DFT results

Formula, Symmetry, Method, Result
HfCoRhPt, "Pmmm, No. 47", r²SCAN, resistivity–mean free path product along the worst axis 17.1 ×10⁻¹⁶ Ω m²; spin polarization of the current -32 %
BiMgCo3O8, R-3m, r2SCAN+U, energy separation between the two highest valence bands 0.08 eV